crystal & case & method & remark & E_act vs. separately adsorbed reactants [eV] \\
\hline
conversion of adsorbed MoOF4 and adsorbed boron into adsorbed MoOF3 and adsorbed BF on Mo(110) & - & RPBE//rev-vdW-DF2 & - & 0.78 \\
reaction Ru(hfac)* + O* → Ru* + CF3C(O)2CHC(CF3)O* on Ru(0001) & hfac: hexafluoroacetylacetonate & RPBE//rev-vdW-DF2 & the saddle is only one stage's, and another may be higher; a lower path, on which other bonds change too, may exist; the barrier may be far too high, as the path may not begin at the reactant's lowest pose; DFT didn't follow the whole path & 1.68 \\
conversion of adsorbed CH2CH and adsorbed oxygen into adsorbed CH2C and adsorbed OH on Rh(111) & - & RPBE//rev-vdW-DF2 & - & 1.15 \\
surface step Ir(CH2CHCH2)* + H* → Ir* + CH3CHCH2* on the Ir(211) surface & - & RPBE//rev-vdW-DF2 & only an estimate, as no saddle converged & 1.03 \\